At the r2SCAN on HSE06 geometries level, N on B's site next to interstitial H in h-BN (P63/mmc) (at the measured lattice, charge 0, spin 1/2, about Cs symmetry, nucleus: B with 3 N at 1.43 to 1.44 Å, 2.44 Å from the atom with the most spin, mean of 2 alike) (remark: in a test radical the isotropic part was over 25% off the all-electron value) shows an isotropic component of the boron-11 hyperfine interaction of 13.8 MHz and an axial part b of the boron-11 hyperfine tensor (where A∥ = a + 2b) of 2.87 MHz.